DFT results

compound	system	theory	remark	result
C_i near SiO₂ on polar-face 4H-SiC (model 3)	interface 2 between 4H-SiC (C face, (0001̄)) and amorphous SiO₂, 5.0 Å into the SiO₂, bonded to 1 O + 1 Si at charge +2, to 1 O + 2 Si at charge -2	TASK	one site in one model; a metastable level in HSE06; includes a wider rearrangement of the stack; not converged with the cell's size; the same calculation in HSE06 missed its lab check	transition level above valence band of 4H-SiC (+2/+1) 0.02 eV
interstitial O near the interface of Al2O3 on 4H-SiC(0001)	0.4 Å into the amorphous Al2O3 from interface 2, the C face, (000-1), of 4H-SiC against Al2O3, bonded to 1 C + 2 Si at charge +2, bonded to 1 Al + 1 C at charge -2	TASK	one site in one model; one charge is only metastable; the same calculation in HSE06 missed its lab check	transition level above valence band of 4H-SiC (+1/0) -0.55 eV